Simulation summary

We ran DFT (r2SCAN) on ZrNb2 (space group #194) and found that its distance between nearest niobium atoms is 2.71 Å and its Zr–Nb nearest-neighbor distance is 3.20 Å.
When C28H24N2O4S2 (space group #2) is calculated with r²SCAN+rVV10, the H–N nearest-neighbor distance is 1.02 Å, the C–H nearest-neighbor distance is 1.08 Å, the distance between nearest carbon atoms is 1.21 Å and the O–S nearest-neighbor distance is 1.43 Å.
When dihydrogen sulfide (space group #142) is calculated with r²SCAN+rVV10, the H–S nearest-neighbor distance is 1.34 Å.
We ran DFT (r2SCAN) on PtGe13Si17P (space group #1) and found that its Si–P nearest-neighbor distance is 2.30 Å, its Pt–Si nearest-neighbor distance is 2.31 Å, its distance between nearest silicon atoms is 2.34 Å, its Ge–P nearest-neighbor distance is 2.36 Å and its Ge–Si nearest-neighbor distance is 2.38 Å.
We ran DFT (r2SCAN) on Sc2HfCo (space group #62) and found that its Hf–Co nearest-neighbor distance is 2.42 Å and its Sc–Co nearest-neighbor distance is 2.57 Å.
We ran r²SCAN+rVV10 on C5H5BO4 (space group #14) and found that its H–O nearest-neighbor distance is 0.98 Å, its C–H nearest-neighbor distance is 1.08 Å, its C–O nearest-neighbor distance is 1.23 Å, its distance between nearest carbon atoms is 1.35 Å and its B–O nearest-neighbor distance is 1.36 Å.
When Ag2RuF6 (space group P42/mnm) is calculated with DFT (r2SCAN), the Ru–F nearest-neighbor distance is 1.89 Å and the Ag–F nearest-neighbor distance is 2.35 Å.
We ran DFT (r2SCAN) on Sr2AgAu4Si3 (space group #115) and found that its Au–Si nearest-neighbor distance is 2.42 Å, its Ag–Au nearest-neighbor distance is 2.67 Å and its Sr–Au nearest-neighbor distance is 3.35 Å.
When Ti2Cr3Si (space group #166) is calculated with DFT (r2SCAN), the distance between nearest chromium atoms is 2.37 Å, the Cr–Si nearest-neighbor distance is 2.45 Å and the Ti–Si nearest-neighbor distance is 2.79 Å.
When Cu5Ge2S7 (space group #9) is calculated with DFT (r2SCAN), the Ge–S nearest-neighbor distance is 2.23 Å and the Cu–S nearest-neighbor distance is 2.26 Å.
We ran DFT (r2SCAN) on AlAm3O6 (space group #36) and found that its Al–O nearest-neighbor distance is 1.76 Å and its Am–O nearest-neighbor distance is 2.26 Å.
We ran DFT (r2SCAN) on HfZr2Se4 (space group #12) and found that its Hf–Se nearest-neighbor distance is 2.64 Å and its Zr–Se nearest-neighbor distance is 2.69 Å.